Simulation summary

According to DD-RSH-CAM, TiP₂O₆F₂ [P3̄m1] has a calculated VBM–CBM gap of 6.3 eV.

At the PBEsol level, K2Au2HfTe4 [C222] shows an average volume per atom of 31 Å3/atom.

According to PBEsol, cubic MgTi₂O₄ (remark: doubtful) has an enthalpy of formation of -2.9 eV atom⁻¹.

According to r²SCAN, MnRh₂In [P4/mmm] (+1% biaxial strain in the (001) plane) has a strain along the (001) plane normal of -0.993 %.